First-principles data

Task: estimate the r2SCAN with HSE06 band edges result for a missing Mg atom in orthoenstatite-type magnesium metagermanate (8c position, (x, y, z) = (0.16, 0.12, 0.51)) (remark: further charges may be stable).
Answer: photoluminescence linewidth at room temperature for recombination of a conduction-band electron with the defect in charge state -1 0.73 eV